Calculated properties

In5As4Sb in R3m, at 0.5 GPa by r2SCAN (remark: without LO-TO splitting) -> highest Γ-point phonon frequency 225 cm^-1
Br5 Mo1 O1 Rb2 in I4mm, tetragonal, lattice parameters set to Cs2MoOBr5 values by r2SCAN (remark: without LO-TO splitting) -> highest Γ-point phonon frequency 980 cm^-1
Cu3 Ga1 Mg4 in P4/mmm, tetragonal by SevenNet-l3i5 (machine-learned potential) (remark: without LO-TO splitting) -> highest Γ-point phonon frequency 242 cm^-1
cubic CsCdCl3 in Pm-3m by LDA (remark: without LO-TO splitting) -> highest Γ-point phonon frequency 261 cm^-1
As1 Ga4 N2 Sb1 in P3m1, trigonal by r2SCAN (remark: without LO-TO splitting) -> highest Γ-point phonon frequency 698 cm^-1
Br1 Cl1 O2 Y2 in P4mm, tetragonal by SOGGA (remark: without LO-TO splitting) -> highest Γ-point phonon frequency 537 cm^-1
AuBO2 in C2/m, on the lattice of AgBO2 by HSE06 (remark: without LO-TO splitting) -> highest Γ-point phonon frequency 1244 cm^-1
S1 Sc2 in P-3m1, trigonal by SevenNet-l3i5 (machine-learned potential) (remark: without LO-TO splitting) -> highest Γ-point phonon frequency 293 cm^-1
ordered Si1.5Ge0.5C3 in Cm, monoclinic by HSE06 (remark: without LO-TO splitting) -> highest Γ-point phonon frequency 998 cm^-1
Cd1 Hg5 Te6 in P3m1, trigonal, under uniaxial strain of +0.8% in the [0001] direction by PBEsol (remark: without LO-TO splitting) -> highest Γ-point phonon frequency 147 cm^-1
Ir1 Ti1 in Cmcm, orthorhombic by MACE-MPA-0 (machine-learned potential) (remark: without LO-TO splitting) -> highest Γ-point phonon frequency 287 cm^-1
Br1 I1 Pb1 in R-3m, rhombohedral, (0001)-plane biaxial strain: +2% by rVV10 (remark: without LO-TO splitting) -> highest Γ-point phonon frequency 124 cm^-1
Fe1 Ga1 In1 Mn1 in Pmmm, orthorhombic, -3% biaxial strain in (010), no Poisson relaxation by r2SCAN (remark: without LO-TO splitting) -> highest Γ-point phonon frequency 253 cm^-1
GeSi10C in P3m1 by LDA (remark: without LO-TO splitting) -> highest Γ-point phonon frequency 743 cm^-1
CaRhNiSi2 in I-4m2, +2.4% uniaxial strain along [110], other dimensions held by HSE06 (remark: without LO-TO splitting) -> highest Γ-point phonon frequency 366 cm^-1
Be2Zn3Se4Te in R3m, -1% biaxial strain in the (11-20) plane by SevenNet-0+D3(BJ) (machine-learned potential) (remark: without LO-TO splitting) -> highest Γ-point phonon frequency 533 cm^-1
ordered Hg0.6Zn0.4Te in I-4m2, tetragonal, uniaxially strained by +2.4% along [001], zero transverse strain by PBEsol (remark: without LO-TO splitting) -> highest Γ-point phonon frequency 175 cm^-1
F6 In1 Nb1 in Fm-3m, cubic by PBEsol (remark: without LO-TO splitting) -> highest Γ-point phonon frequency 658 cm^-1
KScIn2I5Cl in P1 by PBEsol (remark: without LO-TO splitting) -> highest Γ-point phonon frequency 277 cm^-1
Au1 Ru2 Y3 in P4/mmm, tetragonal, under uniaxial strain of +3% in the [100] direction by PET-OMAD-S (machine-learned potential) (remark: without LO-TO splitting) -> highest Γ-point phonon frequency 214 cm^-1
Nb3 Rh1 in Fm-3m, cubic by PBEsol (remark: without LO-TO splitting) -> highest Γ-point phonon frequency 227 cm^-1
Ca1 Co1 Sn1 in P4/nmm, tetragonal by PBEsol (remark: without LO-TO splitting) -> highest Γ-point phonon frequency 224 cm^-1
Lu1 O4 Ta1 in Cmc21, orthorhombic by PBEsol (remark: without LO-TO splitting) -> highest Γ-point phonon frequency 911 cm^-1
S2 Se4 Sn3 in P-3m1, trigonal, +4.5% biaxial strain in (0001), no Poisson relaxation by HSE06+D3 (remark: without LO-TO splitting) -> highest Γ-point phonon frequency 302 cm^-1